Simulation summary

crystal, system, method, remark, mean cation Bader charge in cation plane 1 [e], mean cation Bader charge in cation plane 2 [e], mean cation Bader charge in cation plane 3 [e], mean cation Bader charge in cation plane 4 [e], mean cation Bader charge in cation plane 5 [e], mean cation Bader charge in cation plane 6 [e]
"Nb/o-ZrO₂/Nb stack in short circuit ((001)-oriented Pca2_1 film, (110)-oriented metal)", "8 cation planes thick, bcc Nb strained to fit the film, abrupt single-domain model, polarization counted from cubic fluorite, planes counted from the interface that the polarization points away from", r2SCAN+rVV10, not checked against measurements, 2.36, 2.68, 2.68, 2.68, 2.68, 2.68
a shorted capacitor of tetragonal (P4mm) BaTiO3 (001) between Pt(001) electrodes, "17 cation planes thick, ending in BaO, at -2% biaxial strain, fcc Pt strained to fit the film, abrupt single-domain model, planes counted from the interface that the polarization points away from", r2SCAN+rVV10, not checked against measurements, 1.51, 2.25, 1.56, 2.27, 1.56, 2.27
(001)-oriented polar orthorhombic HfO₂ (space group Pca2_1) between short-circuited tantalum-terminated TaN(111) electrodes, "film: 8 cation layers, electrodes: rock-salt TaN strained to film, model: abrupt and single-domain, P reference: cubic fluorite, layer numbering: from the interface P points away from", r2SCAN+rVV10, not checked against measurements; an electrode reconstructed, 2.40, 2.65, 2.65, 2.65, 2.65, 2.65
a shorted capacitor of wurtzite AlN (0001) between B-ended ZrB2(0001) electrodes, "8 cation planes thick, AlB2-type ZrB2 strained to fit the film, abrupt single-domain model, planes counted from the interface that the polarization points away from", r2SCAN+rVV10, not checked against measurements, 2.40, 2.40, 2.40, 2.40, 2.40, 2.40